First-principles data

Task: estimate the DFT-r2SCAN result for MnCoRh4Ga2 [P4/mmm].
Answer: spectral reflectance R(λ) at 450 nm 53 %, spectral reflectance R(λ) at 550 nm 54 %, spectral reflectance R(λ) at 633 nm 55 % and spectral reflectance R(λ) at 650 nm 55 %

Q: What does DFT-r2SCAN give for Y2NiPd [Pmn21]?
A: The spectral reflectance R(λ) at 450 nm is 53 %, the spectral reflectance R(λ) at 550 nm is 56 %, the spectral reflectance R(λ) at 633 nm is 56 % and the spectral reflectance R(λ) at 650 nm is 56 %.

Task: estimate the r²SCAN+rVV10 result for Cu2Te3 [C2/m].
Answer: spectral reflectance R(λ) at 450 nm 55 %, spectral reflectance R(λ) at 550 nm 62 %, spectral reflectance R(λ) at 633 nm 65 % and spectral reflectance R(λ) at 650 nm 66 %

Task: estimate the DFT-r2SCAN result for ZrCuGa2 [P4/mmm].
Answer: spectral reflectance R(λ) at 450 nm 52 %, spectral reflectance R(λ) at 550 nm 49 %, spectral reflectance R(λ) at 633 nm 45 % and spectral reflectance R(λ) at 650 nm 45 %

Q: What does DFT-r2SCAN give for HfNbIn2 [P4/mmm]?
A: The spectral reflectance R(λ) at 450 nm is 42 %, the spectral reflectance R(λ) at 550 nm is 46 %, the spectral reflectance R(λ) at 633 nm is 50 % and the spectral reflectance R(λ) at 650 nm is 50 %.

Task: estimate the DFT-r2SCAN result for Ca2PdP2 [C2/m].
Answer: spectral reflectance R(λ) at 450 nm 39 %, spectral reflectance R(λ) at 550 nm 36 %, spectral reflectance R(λ) at 633 nm 35 % and spectral reflectance R(λ) at 650 nm 35 %

Task: estimate the DFT-r2SCAN result for Nb2FeAl3 [P63/mmc].
Answer: spectral reflectance R(λ) at 450 nm 53 %, spectral reflectance R(λ) at 550 nm 53 %, spectral reflectance R(λ) at 633 nm 54 % and spectral reflectance R(λ) at 650 nm 54 %

Q: What does DFT-r2SCAN give for Ag2Au [Cmcm]?
A: The spectral reflectance R(λ) at 450 nm is 53 %, the spectral reflectance R(λ) at 550 nm is 87 %, the spectral reflectance R(λ) at 633 nm is 89 % and the spectral reflectance R(λ) at 650 nm is 90 %.

Task: estimate the DFT-r2SCAN result for LaPtSn [P-62m].
Answer: spectral reflectance R(λ) at 450 nm 47 %, spectral reflectance R(λ) at 550 nm 49 %, spectral reflectance R(λ) at 633 nm 57 % and spectral reflectance R(λ) at 650 nm 58 %

Task: estimate the r²SCAN+rVV10 result for Ba2PdAgSb2 [P-6m2].
Answer: spectral reflectance R(λ) at 450 nm 34 %, spectral reflectance R(λ) at 550 nm 37 %, spectral reflectance R(λ) at 633 nm 37 % and spectral reflectance R(λ) at 650 nm 37 %

Q: What does DFT-r2SCAN give for PdRh2Se4 [C2/m]?
A: The spectral reflectance R(λ) at 450 nm is 46 %, the spectral reflectance R(λ) at 550 nm is 52 %, the spectral reflectance R(λ) at 633 nm is 53 % and the spectral reflectance R(λ) at 650 nm is 53 %.

Q: What does DFT-r2SCAN give for Ir2Al5 [Cccm]?
A: The spectral reflectance R(λ) at 450 nm is 45 %, the spectral reflectance R(λ) at 550 nm is 47 %, the spectral reflectance R(λ) at 633 nm is 46 % and the spectral reflectance R(λ) at 650 nm is 46 %.

Task: estimate the r²SCAN+rVV10 result for BaGa2Sb2 [R-3m].
Answer: spectral reflectance R(λ) at 450 nm 45 %, spectral reflectance R(λ) at 550 nm 45 %, spectral reflectance R(λ) at 633 nm 46 % and spectral reflectance R(λ) at 650 nm 46 %

Q: What does DFT-r2SCAN give for Sm2Ni3Si5 [Ibam]?
A: The spectral reflectance R(λ) at 450 nm is 48 %, the spectral reflectance R(λ) at 550 nm is 49 %, the spectral reflectance R(λ) at 633 nm is 49 % and the spectral reflectance R(λ) at 650 nm is 49 %.

Q: What does DFT-r2SCAN give for La3Mg [C2/m]?
A: The spectral reflectance R(λ) at 450 nm is 71 %, the spectral reflectance R(λ) at 550 nm is 73 %, the spectral reflectance R(λ) at 633 nm is 71 % and the spectral reflectance R(λ) at 650 nm is 71 %.

Task: estimate the DFT-r2SCAN result for Sc2RuZn3 [R-3m].
Answer: spectral reflectance R(λ) at 450 nm 58 %, spectral reflectance R(λ) at 550 nm 55 %, spectral reflectance R(λ) at 633 nm 53 % and spectral reflectance R(λ) at 650 nm 52 %

Q: What does DFT-r2SCAN give for Sc2Rh5B2Sb [P4/mbm]?
A: The spectral reflectance R(λ) at 450 nm is 46 %, the spectral reflectance R(λ) at 550 nm is 49 %, the spectral reflectance R(λ) at 633 nm is 48 % and the spectral reflectance R(λ) at 650 nm is 49 %.

Task: estimate the DFT-r2SCAN result for HfPt7Ge2 [I4/mmm].
Answer: spectral reflectance R(λ) at 450 nm 59 %, spectral reflectance R(λ) at 550 nm 58 %, spectral reflectance R(λ) at 633 nm 55 % and spectral reflectance R(λ) at 650 nm 53 %

Task: estimate the DFT-r2SCAN result for ScAgGaSn [Pmmm].
Answer: spectral reflectance R(λ) at 450 nm 59 %, spectral reflectance R(λ) at 550 nm 63 %, spectral reflectance R(λ) at 633 nm 60 % and spectral reflectance R(λ) at 650 nm 60 %

Q: What does DFT-r2SCAN give for NbCuSi [Pnma]?
A: The spectral reflectance R(λ) at 450 nm is 49 %, the spectral reflectance R(λ) at 550 nm is 50 %, the spectral reflectance R(λ) at 633 nm is 49 % and the spectral reflectance R(λ) at 650 nm is 49 %.

Q: What does DFT-r2SCAN give for Nb3PN [Cmcm]?
A: The spectral reflectance R(λ) at 450 nm is 55 %, the spectral reflectance R(λ) at 550 nm is 53 %, the spectral reflectance R(λ) at 633 nm is 58 % and the spectral reflectance R(λ) at 650 nm is 59 %.

Q: What does DFT-r2SCAN give for La2Pd3AgAl4 [P-4m2]?
A: The spectral reflectance R(λ) at 450 nm is 54 %, the spectral reflectance R(λ) at 550 nm is 57 %, the spectral reflectance R(λ) at 633 nm is 65 % and the spectral reflectance R(λ) at 650 nm is 66 %.

Q: What does DFT-r2SCAN give for Sc5AsS5 [C2/m]?
A: The spectral reflectance R(λ) at 450 nm is 26 %, the spectral reflectance R(λ) at 550 nm is 20 %, the spectral reflectance R(λ) at 633 nm is 14 % and the spectral reflectance R(λ) at 650 nm is 12 %.

Q: What does DFT-r2SCAN give for Sr2AgGa [P21/m]?
A: The spectral reflectance R(λ) at 450 nm is 40 %, the spectral reflectance R(λ) at 550 nm is 50 %, the spectral reflectance R(λ) at 633 nm is 60 % and the spectral reflectance R(λ) at 650 nm is 61 %.

Q: What does DFT-r2SCAN give for La3Ir7Cu2 [R-3m]?
A: The spectral reflectance R(λ) at 450 nm is 56 %, the spectral reflectance R(λ) at 550 nm is 62 %, the spectral reflectance R(λ) at 633 nm is 65 % and the spectral reflectance R(λ) at 650 nm is 66 %.

Q: What does DFT-r2SCAN give for Li2Ag2Al [C2/m]?
A: The spectral reflectance R(λ) at 450 nm is 77 %, the spectral reflectance R(λ) at 550 nm is 84 %, the spectral reflectance R(λ) at 633 nm is 84 % and the spectral reflectance R(λ) at 650 nm is 84 %.

Task: estimate the DFT-r2SCAN result for Hf2Pt4Zn3 [C2/m].
Answer: spectral reflectance R(λ) at 450 nm 47 %, spectral reflectance R(λ) at 550 nm 53 %, spectral reflectance R(λ) at 633 nm 58 % and spectral reflectance R(λ) at 650 nm 57 %

Task: estimate the DFT-r2SCAN result for Ca2Co5B4 [Fmmm].
Answer: spectral reflectance R(λ) at 450 nm 43 %, spectral reflectance R(λ) at 550 nm 50 %, spectral reflectance R(λ) at 633 nm 48 % and spectral reflectance R(λ) at 650 nm 48 %

Task: estimate the DFT-r2SCAN result for V3Co3Ga2 [Pn-3m].
Answer: spectral reflectance R(λ) at 450 nm 57 %, spectral reflectance R(λ) at 550 nm 64 %, spectral reflectance R(λ) at 633 nm 63 % and spectral reflectance R(λ) at 650 nm 62 %

Task: estimate the DFT-r2SCAN result for Ho2Au2Sn [P42/mnm].
Answer: spectral reflectance R(λ) at 450 nm 58 %, spectral reflectance R(λ) at 550 nm 62 %, spectral reflectance R(λ) at 633 nm 59 % and spectral reflectance R(λ) at 650 nm 59 %

Task: estimate the DFT-r2SCAN result for Ag5Au2Bi [Immm].
Answer: spectral reflectance R(λ) at 450 nm 69 %, spectral reflectance R(λ) at 550 nm 74 %, spectral reflectance R(λ) at 633 nm 75 % and spectral reflectance R(λ) at 650 nm 75 %

Q: What does DFT-r2SCAN give for La2PdGa3Ge4 [P-4m2]?
A: The spectral reflectance R(λ) at 450 nm is 59 %, the spectral reflectance R(λ) at 550 nm is 60 %, the spectral reflectance R(λ) at 633 nm is 60 % and the spectral reflectance R(λ) at 650 nm is 60 %.